boron monoselenide [Fm-3m]
functional: rev-vdW-DF2
cell volume per atom: 13.0 Å3/atom